Simulation summary

Within DFT (LDA), gallium on the silicon site (next to 3 N and 1 O) in BaN<sub>8</sub>OSi<sub>6</sub> [#8] (site fraction 1/12) (remark: doubtful: it includes the strain energy of another functional's geometry) is found to have a substitution energy of 4.36 eV.
Within r2SCAN+rVV10, Al substituting for Sn in TiSnSe4 [P3m1] (1 in 4) (remark: doubtful: it includes the strain energy of another functional's geometry) is found to have a substitution energy of -0.81 eV.
Within DFT (r2SCAN), antimony on the tellurium site (next to 3 Ge and 3 Sn) in GeSeSn<sub>2</sub>Te<sub>2</sub> [#156] (site fraction 1/8) (remark: doubtful: it includes the strain energy of another functional's geometry) is found to have a substitution energy of 0.58 eV.
Selenium on the phosphorus site in Al<sub>4</sub>As<sub>2</sub>PSb [#111] (site fraction 1/4) was studied in rSCAN (remark: doubtful: it includes the strain energy of another functional's geometry), where its substitution energy equals 0.58 eV.
Within MACE-MPA-0 (machine-learned potential), Ga substituting for Mn in MnS [R-3m] (1 in 14) is found to have a substitution energy of 0.28 eV.
Within rev-vdW-DF2, antimony on the germanium site (next to 3 Si and 1 Sn) in CGe<sub>2</sub>Si<sub>2</sub>Sn [#156] (site fraction 1/8) (remark: doubtful: it includes the strain energy of another functional's geometry) is found to have a substitution energy of 1.08 eV.
Within PET-OMat-S (machine-learned potential), zinc on the gallium site in Al<sub>5</sub>As<sub>7</sub>Ga<sub>2</sub> [#1] (site fraction 1/4) is found to have a substitution energy of 0.56 eV.
Indium on the germanium site in Ge<sub>3</sub>N<sub>8</sub>Si<sub>3</sub> [#146] (site fraction 1/6) was studied in DFT (LDA) (remark: doubtful: it includes the strain energy of another functional's geometry), where its substitution energy equals 2.48 eV.
In substituting for Mo in TaMoS2Se2 [P-6m2] (1 in 4) was studied in DFT (LDA) (remark: doubtful: it includes the strain energy of another functional's geometry), where its substitution energy equals 4.46 eV.
Within DFT (LDA), Cl substituting for S (next to 3 Sn) in TiSnS2Te2 [P3m1] (1 in 8) (remark: doubtful: it includes the strain energy of another functional's geometry) is found to have a substitution energy of -0.69 eV.
Within TPSS, bismuth on the tellurium site (site 1 of 2) in Ge<sub>2</sub>SeSnTe<sub>2</sub> [#8] (site fraction 1/8) (remark: doubtful: it includes the strain energy of another functional's geometry) is found to have a substitution energy of 1.02 eV.
Bi substituting for Ta in a sheet of TaSnS4 (1 in 6) was studied in DFT (r2SCAN) (remark: doubtful), where its substitution energy equals 2.16 eV.